the reaction Ru(Me-amd)2(CO)2* + O* → Ru(Me-amd)(CO)2* + CH3NC(CH3)(O)NCH3* on Ru(10-15) precovered with 5.9 O per nm², 1.69 nm² cell, Me-amd: N,N'-dimethylacetamidinate by optB88-vdW//rev-vdW-DF2 (remark: the same calculation in rev-vdW-DF2 missed its lab check on clean surfaces' barriers; the layer rearranges into a higher form than its reference, and a lower one may exist; the search may have missed a lower arrangement of the layer; the path's real top is probably higher; only an estimate, as no saddle converged; it binds differently on the clean surface; the clean surface's cell may differ in width; the clean surface's value is doubtful) -> coverage-induced shift of the transition-state energy from its clean-surface value, both relative to the gas phase 1.29 eV